| Formula | Space group | System | Method | Remark | Result |
|---|---|---|---|---|---|
| Ti at the Σ5 (001) twist grain boundary in bcc Mo | - | substituting on the most compressed Mo site, one solute atom per 0.99 nm² | r2SCAN | this method missed its lab check | segregation energy from a substitutional site in bulk Mo (negative if bound) 0.37 eV |
| copper | Fm-3m | cleavage fracture along a (111) sheet of F_i defects, 4.52 F per nm² or 1 per 4 primitive cells of the plane, neutral cell, cut between atomic planes 2.06 Å apart, with F on the relaxed surface after cleaving | r2SCAN | - | work function (of the face with F) 5.7 eV |
| t-ZrO2(100) (space group P42/nmc) between Si-terminated CoSi2(001) electrodes in short circuit | - | 8 cation planes thick, clamped to the polar phase's lattice, pseudocubic indices, fourfold axis in the plane along the polar phase's long axis, fluorite-type CoSi2 strained to fit the film, abrupt single-domain model, at the narrower of its two interfaces | r2SCAN+rVV10 | not checked against measurements; the film's middle turned polar; the film reconstructed here | areal density of contacts from the film's O to the electrode's Si 7.5 per nm²; shortest length of contacts from the film's O to the electrode's Si 1.68 Å; mean length of contacts from the film's O to the electrode's Si 1.68 Å; areal density of contacts from the film's Zr to the electrode's Si 30.0 per nm²; shortest length of contacts from the film's Zr to the electrode's Si 2.96 Å; mean length of contacts from the film's Zr to the electrode's Si 3.08 Å |
| bare a-InGaZnO4 | - | intact adsorbed AlMe2Cl, coverage 0.86 per nm² | r2SCAN on r2SCAN+rVV10 geometries | one small patch, and a learned potential made the glass; at best metastable, as a reacted form is lower | shift of the vacuum level by the adsorbate (relative to the adsorbate-free surface) -0.15 eV |
| α-Al2O3 | R-3c | vacancy of O, net spin 0 μB at charge +2 and 1 μB at charge +1 | HSE06 | such values missed their lab check | emission width at 0 K (electron capture at charge +2) 0.76 eV; emission width at 0 K (hole capture at charge +1) 0.76 eV |
| reaction Ir(C2H4)(Cp)* → Ir(C2H4)* + (Cp)* on Ir(111) | - | - | rev-vdW-DF2 | this method missed its lab check; the barrier may be far too high, as the path may not begin at the reactant's lowest pose; DFT didn't follow the whole path | activation barrier from the adsorbed reactant 0.75 eV |
| clean (110) facet of W | - | reaction MoCl5 → MoCl4* + Cl* at a full inhibitor layer of isopropanol (bound by iPrOH → C3H7O* + ½ H2; 4.0 per nm²), less one molecule per cell,, 1.48 nm² cell | optB88-vdW//r2SCAN+rVV10 | not checked against measurements; from a constrained structure, not a true saddle; the inhibitors move aside, over an unknown barrier | transition-state energy (relative to the separated reactants) -5.17 eV; shift of the transition-state energy by the inhibitor (inhibited less uninhibited surface, each at its best site) 0.82 eV |
| (benzene)(1,3-cyclohexadiene)ruthenium adsorbed on bare TiN(100) | - | coverage 0.86 per nm², intact | r2SCAN+rVV10 | partly dissociated, with a bond stretched by over 18% | net Bader charge on the adsorbate -0.69 e; work function change on adsorption 0.19 eV |
| interstitial O in a non-crystalline In-Ga-Zn mixed oxide (In:Ga:Zn = 1:3:6 by moles of metal) | - | at a site where it rests at charge 0 as a peroxide ion, with O bonded to Zn at 2.04 Å, In at 2.27 Å, Zn at 2.34 Å, and O bonded to Zn at 1.99 Å, Zn at 2.12 Å | r2SCAN | a learned potential made the glass; not checked against measurements, and a related check on crystals missed; one site in one model | transition level above valence band (0/-2) 0.49 eV |
| uncovered (111) face of rhodium | - | C atom (bonded to 3 H and B, and to Rh of the surface; one of 3 alike) of intact adsorbed BMe3, coverage 1.01 per nm² | RPBE ΔSCF on r2SCAN+rVV10 geometries | its lab check passed, but had no case like this | core-level C 1s binding energy (from the Fermi level, calibrated to one measured line) 283.62 eV |
| PtAl | P213 | V_Pt | RPBE | the same calculation in r2SCAN missed its lab check on diffusion in compounds | effective formation energy (stoichiometric crystal at 300 °C) 1.41 eV |
| Ir_5/WC(0001)-W (clean surface, W-terminated) | - | lowest heaped or upright form | r2SCAN+rVV10 | - | shortest Ir-Ir distance within the cluster 2.52 Å; shortest distance to a surface W atom 2.43 Å; net Bader charge on the cluster -2.74 e; net Hirshfeld spin moment on the cluster 1.3 μB; adhesion energy against the free cluster frozen in this shape (positive if bound) 20.97 eV |
| the intermediate in the aqueous cleavage of the In-N bond of [In(OH)3-NH2]⁻ (a cluster model of InN in an alkali) by HCl | - | 3 further explicit waters, etchant at 1 mol/L, its parts already together, a path on which the metal first binds the new group; at this point: with the bond whole and a new group other than water on the metal | B3LYP-D4/C-PCM | - | In-N distance (bond to the leaving group) 2.308 Å; In-Cl distance (new bond) 2.547 Å; angle between the new bond and the bond to the leaving group 178 degrees |
| magnesium fluoride(100) slab | P42/mnm | rutile-type structure, 18.4 Å slab, relaxed in the 1×1 cell, cut between atomic planes 0.49 Å apart, with F outermost on both sides | r2SCAN | may be a surface state | depth of the highest filled level below the vacuum level 10 eV |
| indium-doped Hf0.5Zr0.5O2, monoclinic P21/c polymorph, 18.8% cation-site substitution, 4.69% of O sites vacant as compensation | - | stress-free, one quasi-random Hf13Zr13In6O61 cell | r2SCAN | not checked against measurements | shortest edge of the pseudocubic cell 5.179 Å; middle edge of the pseudocubic cell 5.190 Å; longest edge of the pseudocubic cell 5.328 Å |
| a-InGaZnO (In:Ga:Zn = 4:2:3) | - | O atom (bonded to 2 In and 1 Ga; to 1 In, 1 Ga and 1 Zn without the defect; 3.36 Å from the defect) at interstitial H (charge +1; as a hydroxyl; nearest metals Zn at 2.5 Å, In at 2.6 Å, Ga at 2.6 Å, In at 3.3 Å and Ga at 3.4 Å) | HSE06 on r2SCAN geometries | such values missed their lab check; a learned potential made the glass; includes a lasting rearrangement of the glass | quadrupole coupling C_Q of ¹⁷O 5.81 MHz |